Calculations on a neutral Ti vacancy (15-fold site) in Ti3GeN (space group Cmcm) (30-atom cell, from the pure elements) with DFT-PBEsol yield a formation enthalpy of 3.51 eV.
With rev-vdW-DF2, we obtain for Ta2RuCo2Ni3 (space group Amm2) a calculated energy gap of 0.00 eV.